DFT results

Substitutional Co on the Ni site in Ru2NiCuAl4 (Cm) (substituted fraction x = 1/4) was studied in r²SCAN+rVV10, where its DOS within ~0.4 eV of E_F equals 0.348 states/eV per atom. MgAg5Ga6 (C2/m) was studied in PET-OMAD-S (machine-learned potential), where its polycrystalline shear modulus in the Voigt-Reuss-Hill approximation equals 18.19 GPa, its Hill Young's modulus E_H equals 50.58 GPa, its Poisson's ratio from the Hill-averaged bulk and shear moduli equals 0.391, its longitudinal acoustic velocity (polycrystalline average) equals 3.531 km/s, its aggregate shear-wave velocity V_S equals 1.496 km/s and its θ_D from elastic constants equals 196.9 K. Br substituting for S in PtSbS (P213) (1 in 8) was studied in BEEF-vdW, where its DOS within ~0.4 eV of E_F equals 0.402 states/eV per atom. the (100) Ta6CrRu surface (I4/mmm) (film thickness 4.5 Å) was studied in vdW-DF-cx, where its WF equals 4.20 eV.